r²SCAN+rVV10 predicts that non-crystalline silicon aluminum boron oxynitride (Si₀.₅₁Al₀.₂₇B₀.₂₂O₁.₆₂₇N₀.₀₈₆) (remark: a learned potential made the glass) has a mass density of 2.324 g/cm3, a Young's modulus (Y) of 74.538 GPa, an avg. CN of cations of 3.865, an avg. bond length of 1.626 angstrom and a formation energy per atom of -2.794 eV/atom.

r²SCAN+rVV10 gives non-crystalline Hf₀.₇₅Ti₀.₂₅Ox (remark: a learned potential made the glass; this method failed its lab check; its conductivities tend to be low) an Allen–Feldman thermal conductivity κAF at T = 600 K of 1.04 W/m-K.

HSE06 gives amorphous Si48Sr32Sc20 oxide (remark: a learned potential made the glass) a calculated gap with tail states of 5.487 eV.

r²SCAN with HSE06's shift predicts that non-crystalline yttrium silicon oxynitride (Y₀.₅₆Si₀.₄₄O₁.₅₉₄N₀.₀₈₄) (remark: a learned potential made the glass) has a calculated optical band gap (Tauc) of 5.561 eV and a n at 633 nm of 1.813.